Calculated properties

- Sc$_2$Pd$_4$ZnIn in R$\bar{3}$m, biaxially strained by +1.5% in the (11$\bar{2}$0) plane: r²SCAN density of states within about 0.2 eV of the Fermi energy 0.512 states/eV per atom, strain energy E$_s$ 4.347 meV/atom, average of the two in-plane principal stresses (tension taken as positive) 2.701 GPa
- B2 TiRu in Pm$\bar{3}$m: HSE density of states within about 0.2 eV of the Fermi energy 0.156 states/eV per atom, mean magnitude of the group velocity on the Fermi surface 8.871 10⁵ m/s
- Hf$_3$Pd$_2$Pb$_3$ in P$\bar{6}$2m: TM density of states within about 0.2 eV of the Fermi energy 0.605 states/eV per atom
- PtZn3 in I4/mmm: OFR2 density of states within about 0.2 eV of the Fermi energy 0.230 states/eV per atom, mean magnitude of the group velocity on the Fermi surface 9.802 10⁵ m/s
- NaMnSb$_2$ in P4/nmm: LAK density of states within about 0.2 eV of the Fermi energy 0.483 states/eV per atom, largest on-site spin moment 4.065 μ_B
- V$_3$B$_2$ in P4/mbm, biaxially strained by +0.8% in the (001) plane: r²SCAN density of states within about 0.2 eV of the Fermi energy 0.366 states/eV per atom, strain energy E$_s$ 2.336 meV/atom, average of the two in-plane principal stresses (tension taken as positive) 4.648 GPa
- cubic CsHgCl$_3$ in Pm$\bar{3}$m: GGA-PBEsol density of states within about 0.2 eV of the Fermi energy 0.123 states/eV per atom, Hill-averaged shear modulus G$_H$ 12.19 GPa, VRH Young's modulus 32.75 GPa, C$_{11}$ 57.15 GPa, C$_{12}$ 23.61 GPa, C$_{44}$ 9.83 GPa
- ZrVSe$_4$ in P2/m: r2SCAN+rVV10 density of states within about 0.2 eV of the Fermi energy 0.357 states/eV per atom, spin polarisation near the Fermi level 65.12 %, largest on-site spin moment 1.465 μ_B
- In2Ga2N3As in Pm: r2SCAN+D3(BJ) density of states within about 0.2 eV of the Fermi energy 0.101 states/eV per atom
- WN in C2/m: LAK density of states within about 0.2 eV of the Fermi energy 0.181 states/eV per atom, mean magnitude of the group velocity on the Fermi surface 6.211 10⁵ m/s
- CdSc$_2$HfO$_6$ in P$\bar{6}$m2: mBEEF density of states within about 0.2 eV of the Fermi energy 0.099 states/eV per atom
- rock-salt YSb: TASK density of states within about 0.2 eV of the Fermi energy 0.064 states/eV per atom
- Ir$_3$Mg$_4$ in R$\bar{3}$m, keeping the Ir$_3$In$_4$ lattice: DFT-LDA density of states within about 0.2 eV of the Fermi energy 0.979 states/eV per atom
- NiCl$_3$ in R$\bar{3}$c: GGA-PBEsol density of states within about 0.2 eV of the Fermi energy 0.671 states/eV per atom, spin polarisation near the Fermi level 2.75 %, largest on-site spin moment 0.474 μ_B
- ZrCu$_2$Sn in P6$_3$/mmc, under biaxial strain of -3.6% in the (0001) plane, other dimensions fixed: GGA-PBEsol density of states within about 0.2 eV of the Fermi energy 0.205 states/eV per atom, strain energy E$_s$ 51.92 meV/atom, average of the two in-plane principal stresses (tension taken as positive) -15.04 GPa
- Ti$_4$CuRh in P4/mmm: r²SCAN density of states within about 0.2 eV of the Fermi energy 0.532 states/eV per atom